Calculated properties

Compound & Symmetry & System & Functional & Remark & Result \\
\hline
free-standing (010) slab of polar orthorhombic (Pca21) ZrO$_2$ with 6 cation layers & - & polar axis [001], H$_2$O-covered surfaces (4 H$_2$O/27 Å² each) & r2SCAN+rVV10 & not checked against measurements; the bare film is only metastable; some molecules are loosely bound and turn easily; sensitive to the arrangement of H & change in ionization potential relative to the bare film (from the bulk VBM, averaged over both surfaces) 0.18 eV \\
Ga-Zn-O in the amorphous phase (Ga:Zn at. ratio 2:1) & - & Ga atom (bonded to 4 O; 4.00 Å from the defect) at interstitial H (charge +1; as a hydroxyl; nearest metals Ga at 2.3 Å, Zn at 2.6 Å, Zn at 2.6 Å, Ga at 3.0 Å and Zn at 3.3 Å) & HSE06 on r2SCAN geometries & such values missed their lab check; a learned potential made the glass & ⁷¹Ga quadrupolar coupling constant C_Q -16.3 MHz \\
unmodified copper (110) & - & ordered monolayer of the thiol C12H26S (R-SH → RS* + ½ H2, R = dodecyl), 5.58 molecules/nm², 1 per cell & optB88-vdW on rev-vdW-DF2 geometries & not checked against measurements; noisy by about 0.05 eV & work function Φ of the uncoated substrate 4.76 eV \\
substrate-free ZrO$_2$ film 6 cation layers thick, cut parallel to the ($\bar{1}$11) plane of the monoclinic P21/c crystal & - & with 2 H2O taken up on each face, doped with 1 Al for Zr and 1 interstitial H per 44 Å² cell, dopants in the middle layers & LDA on r2SCAN+rVV10 geometries & not checked against measurements & dissolution energy of aluminium from α-alumina and H$_2$O, with monoclinic ZrO$_2$ as by-product 0.923 eV per Al \\
O_i in the interfacial region of SiO$_2$ on Si(110) & - & d = 1.2 Å into Si from interface 2, 2-fold Si coordination for q = 0, 2-fold for q = -2 & TASK & one site in one model; a metastable level in HSE06; its rebonding leaves an atom further out short of a bond; a charge may be bound only by the small cell; the same calculation in HSE06 missed its lab check & Fermi energy relative to the Si VBM at which charge states -1 and -2 are equally stable 0.91 eV \\
thermal ALD of Mo$_5$Si$_3$ on Si-terminated Mo$_5$Si$_3$(110) using MoO$_2$Br$_2$, SiCl$_4$ and H$_2$ in sequence & - & doses: 10 Pa for 2 s then 100 Pa for 10 s then 100 Pa for 10 s, with 5 s purges & a mean-field microkinetic model on rev-vdW-DF2 (worse than guessing on published processes) & this model missed its lab check; some by-products' volatility is assumed; saturation is unsure, as dense layers rebuild the surface; no growth of Mo5Si3, with solid SiO2 favoured; that may be false, as this functional puts deposition too far uphill; not yet steady & net areal density of Mo atoms added per cycle at 400 °C 0.0071 atoms/nm²; net areal density of Si atoms added per cycle at 400 °C 0.014 atoms/nm² \\
bilayer of BiTeCl (Te-Bi-Cl from the bottom) on BiTeCl (Cl-Bi-Te from the bottom) sliding from AcB CbA to AcB AcB stacking & - & stacking notation starts at the bottom, capitals mark anions & rev-vdW-DF2 & not checked against measurements; sensitive to the choice of valence shells & interlayer binding energy (in AcB AcB stacking) 17.02 meV/Å²; sliding barrier (out of AcB AcB stacking) 32.99 meV per unit cell; sliding barrier per area (out of AcB AcB stacking) 2.109 meV/Å²; sliding barrier (out of AcB CbA stacking) 15.07 meV per unit cell; peak interlayer shear stress (out of AcB AcB stacking) 418 MPa \\
aqueous AlCl2(H2O)-OAl(OH)2(H2O) + H2O2 reaction (Al–O cleaved, etchant O–O bond preserved, Al2O3 cluster model) & - & extra explicit waters: 3, etchant: 1 M, path: new group binds to the metal first & ωB97M-V/SMD//B3LYP-D4 & this method missed its lab check; includes the metal's uptake of water; the metal may hold too few waters; forms with a further bridge, which can be much lower, were left out & Gibbs free energy of the reactant complex relative to the separated reactants at 25 °C -30.7 kJ/mol; ΔG$_{TS1}$ referenced to the separate reactants (Al–O bond making and H transfer, T = 25 °C) 8.8 kJ/mol; ΔG(separated reactants → intermediate) at 25 °C, with the bond still intact and a new ligand other than water on the metal -25.1 kJ/mol; ΔG of TS2 vs. separated reactants (Al–O cleavage, 25 °C) 22.3 kJ/mol; Gibbs free energy of the product complex relative to the separated reactants at 25 °C -2.3 kJ/mol \\
Ir & Fm-3m & cleavage through a sheet of Ag on Ir sites in the (111) plane, 3.91 Ag per nm² or 1 per 4 primitive cells of the plane, neutral cell, cut between atomic planes 2.22 Å apart & RPBE on rescaled r2SCAN geometries & not checked against measurements & change in rigid work of separation per Ag atom relative to the pure crystal -0.81 eV; maximum traction under rigid separation (estimated at the r2SCAN peak-traction opening) 32.1 GPa; relative shift of the maximum traction from the pure-crystal value, estimated at the opening of maximum traction in r2SCAN -14.0 % \\
cubic InP & F$\bar{4}$3m & Mn-on-In substitution (Mn$_{In}$), charge -1, spin 5/2, about Td symmetry, nucleus: Mn with 4 P at 2.48 Å, part of the defect and with the most spin & HSE & not checked against measurements & nuclear quadrupole coupling constant of ⁵⁵Mn 0.00 MHz \\
single-atom Ni adsorbate on free-standing puckered SnSe monolayer & - & - & HSE & the same atoms are lower as another defect; such sites, shapes and spins missed their lab check & total magnetic moment (spin only) in charge state +2 0.0 Bohr magnetons; shortest Ni–Se interatomic distance at charge +2 2.30 Å; elevation of the nickel atom above the sheet's outer plane of atoms with charge +2 0.23 Å; Bader charge of the Ni atom in charge state +2 0.13 e; total magnetic moment (spin only) in charge state +1 1 Bohr magnetons; shortest Ni–Se interatomic distance at charge +1 2.35 Å \\
TiO2 & P42/mnm & rutile-type structure, in shear on (001) along [010], other stresses relaxed & r²SCAN & - & true shear stress τ at γ = 1.4% 1.79 GPa \\
hydrogen interstitial in a-In$_2$O$_3$ & - & N = 180 atoms, sample 7, E$_F$ − E$_{CBM}$ = 0, with respect to ½H$_2$ & DD-PBE0 & a learned potential made the glass; not checked against measurements & formation energy E^f[X^q] of the lowest-energy site, q = +1 -1.25 eV \\
α-cristobalite SiO$_2$(101) slab with 4.9 single Si–OH groups per square nanometer of surface & - & reaction O-H* + Ge2H6 → O-GeH3* + GeH4 (first ligand exchange; GeH3 = germyl), simulation box cross-sectional area: 1.63 nm2 & HSE06-D3(BJ)//r2SCAN+rVV10 with a CCSD(T) cluster correction & r2SCAN+rVV10 missed its lab check on barriers & E(TS) − E(adsorbed reactants) 2.14 eV; ΔE‡ relative to separated reactants 1.73 eV; reverse activation energy relative to the adsorbed products 2.12 eV; overall barrier for reaction and desorption, taken as the largest uphill energy difference from any earlier to any later state 2.14 eV \\
clean InN(10-10) & - & reaction AlCl3(g) → AlCl2* + Cl* (dissociative adsorption; AlCl2 goes to the N atom and Cl to the In atom) at two top atoms that face each other across a trough (bare In and bare N), 1.61 nm² cell & r2SCAN+rVV10 & - & ZPE(TS) − ZPE(adsorbed state) -0.02 eV; ΔZPE of the transition state relative to the separated reactants 0.03 eV; ΔZPE_ads before reaction 0.04 eV; ZPE contribution to the overall reaction energy, from the separated reactants to the product 0.03 eV \\
Si(100)-2×1 surface saturated with H–Si–Si–OH dimers, all oriented the same way within a row & - & Si atom (in F2Si; bonded to 2 F, and to O and Si of the surface) of reacted SiF2 (turned into F2HOSi (with OH from the slab, on Si)), surface coverage 0.85 nm⁻² & HSE06 ΔSCF on r2SCAN+rVV10 geometries & its lab check passed, but had no case like this; the surface is metastable, as it has a lower form; other products may be lower & Si 2p3/2 BE (vs. E$_{vac}$ of the adsorbate-free surface, one-point calibration to experiment) 106.85 eV; Si 2p3/2 CLS relative to the substrate component 3.17 eV \\
exchange reaction TiH$_2$Br$_2$(g) + SiH$_4$(g) → TiH$_3$Br(g) + SiH$_3$Br(g) & - & - & PBE0-D3(BJ)//ωB97X-D3(BJ) & not checked against measurements & enthalpy change of the reaction at 298 K 125.1 kJ/mol \\
AlSc & Pm$\bar{3}$m & Sn-on-Al substitution (Sn$_{Al}$) & optB86b-vdW on r2SCAN geometries & not checked against measurements & heat of solution of tin (references: bulk Sn and bulk Al) 0.10 eV \\
Co(PF3)4 adsorbed on Co/Si-terminated CoSi(100) precovered with 5.1 P per nm² & - & 1.56 nm² cell & optB88-vdW//rev-vdW-DF2 & the same calculation in rev-vdW-DF2 missed its lab check on clean surfaces; the surface itself rearranges & formation energy w.r.t. Co(s) + HF(g) + PH$_3$(g) + H$_2$(g) -8.40 eV \\
an O vacancy in amorphous In-Zn oxide (In:Zn = 1:5) & - & mean over sites & DD-PBE0 & a learned potential made the glass; not checked against measurements; some of its traps are shallow in r2SCAN, and may ionise in a larger cell & (0/2+) CTL below the CBM -0.11 eV; thermodynamic transition level ε(+2/0) measured downwards from the CBM, after any downhill hop in each charge state -0.19 eV \\
reaction HfI4(g) + 3/2 (CH3)3CNH2(g) → HfN(s) + CH3C(CH2)CH3(g) + 1/2 CH3C(CH3)NH(g) + 1/2 CH3I(g) + 7/2 HI(g) & - & - & RPBE//rev-vdW-DF2 & this method missed its lab check, putting depositions too far uphill & ZPE-uncorrected reaction energy (electronic energies only) 3.64 eV; ΔG at 200 °C with each gas at 1 bar 1.06 eV; ΔG at 300 °C with each gas at 1 bar 0.65 eV; ΔG at 400 °C with each gas at 1 bar 0.23 eV \\
Fe_Zn at the 180° domain wall parallel to (21$\bar{3}$0) in hexagonal wurtzite ZnO & - & IDB*, kink density 1 per 2.5 cells, wall displacement via kink migration, charge +1, wall coverage one defect per 89 Å² & r2SCAN on r2SCAN+rVV10 geometries & not checked against measurements; uncorrected for its images' field, which can attract the wall & defect–wall interaction energy, with attraction counted as positive 0.078 eV; magnitude of the defect energy difference between the two domains 0.001 eV \\
interstitial O in amorphous In-Ga-Zn oxide (In:Ga:Zn = 3:1:2) & - & at a site where it rests at charge 0 as a peroxide ion, with O bonded to Zn at 1.99 Å, In at 2.29 Å, In at 2.36 Å, and O bonded to In at 2.15 Å, In at 2.48 Å & r²SCAN & a learned potential made the glass; not checked against measurements, and a related check on crystals missed; a single hole may be bound too weakly; one site in one model & effective electron–electron correlation energy U -0.04 eV \\
aqueous conversion of [Y(C2H7O7P2)(H2O)6]²⁺ (square antiprismatic, singlet, ligand bound by 2 phosphoryl O, protonated at alcohol O and phosphoryl O ×3) to [Y(C2H7O7P2)(H2O)8]²⁺ (capped square antiprismatic, singlet, ligand bound by 1 phosphoryl O, protonated at alcohol O and phosphoryl O ×3) & - & balanced by liquid water; ligand, in any protonation state: 1-hydroxyethane-1,1-diphosphonate & PBE0-D3(BJ)/SMD//B3LYP-D4 with no outer waters & not checked against measurements & standard Gibbs energy change at 25 °C 31.1 kJ/mol \\